1. NH2/NH-terminated amorphous Si3N4 (4.3 NH2/nm², 4.3 NH/nm²), reaction [C5H8O2]H* + RuO4 → [C5H8O2]ORuO2(OH)* at a full inhibitor layer of pivalic acid (bound by tBuCOOH + NH2* → C5H9O2* + NH3; 3.4 per nm²), 1.16 nm² periodic slab model: rev-vdW-DF2//r²SCAN+rVV10 (remark: not checked against measurements; its edge-sharing tetrahedra may be unusually reactive; one patch of a glass that a learned potential made; the slab has a lower form) reaction energy from the separated reactants to the adsorbed products -0.70 eV